Within r2SCAN+rVV10, the etch step *TaOCl + *Cl → TaOCl2(g) (the Ta is an adatom, and takes Cl from the terrace) on Ta(110) with 0.8 Cl per nm² on its terrace (1.23 nm² cell) is found to have a Bader charge of the reacting Cl atom at the transition state of -0.71 e.